Simulation summary

a free-standing (001) film of 6 cation layers cut from polar orthorhombic (Pca21) ZrO2, polar axis c, bare, faces named by its polarization as cut by r2SCAN+rVV10 (remark: not checked against measurements; the film left that phase as it relaxed, and what it became depends on the search) → excess energy per surface area (mean of both faces, relative to the crystal) 1.888 J/m², energy relative to the bulk monoclinic (P21/c) phase 559.0 meV per cation, vacuum level at the polarization's positive face minus that at its negative face 0.00 eV
a free-standing (111) film of 2 cation layers cut from polar orthorhombic (Pca21) HfO2, polar axis c, with 4 × (O replaced by 2 F) on each face per 45 Å² cell, faces named by its polarization as cut by PBEsol on r2SCAN+rVV10 geometries (remark: not checked against measurements; the film left that phase as it relaxed, and what it became depends on the search; the phase may yet survive in DFT) → excess energy per surface area (mean of both faces, relative to the crystal and free HF and H2O at 0 K) -0.862 J/m², energy relative to the bulk monoclinic (P21/c) phase and free HF and H2O at 0 K -544.3 meV per cation, energy change from the bare film (per O replaced by 2 F, taking up HF and giving off H2O, negative if favorable) -1.504 eV, vacuum level at the polarization's positive face minus that at its negative face -0.25 eV
a free-standing (111) film of 5 cation layers cut from polar orthorhombic (Pca21) Hf0.5Zr0.5O2, polar axis c, Hf and Zr in alternate planes, with 4 H2O taken up on each face per 45 Å² cell by PBEsol on r2SCAN+rVV10 geometries (remark: not checked against measurements; includes the effect of the field from its faces' net charge) → excess energy per surface area (mean of both faces, relative to the crystal and free H2O at 0 K) -0.279 J/m², energy relative to the bulk monoclinic (P21/c) phase and free H2O at 0 K -23.8 meV per cation
wurtzite AlN (0001) slab model (space group P63mc, 6 cation layers, no substrate), 2×2 supercell, 2 F⁻ adsorbed on the positive surface and as many H⁺ on the negative surface per 33 Å² cell by r2SCAN on r2SCAN+rVV10 geometries (remark: not checked against measurements; includes the effect of the field from its faces' net charge) → excess energy per surface area (mean of both faces, relative to the crystal and free HF at 0 K) 0.788 J/m², energy relative to the bulk wurtzite (P63mc) phase and free HF at 0 K 136.6 meV per cation, energy change from the bare film (per pair of charges put on the faces, taking up HF, negative if favorable) -6.329 eV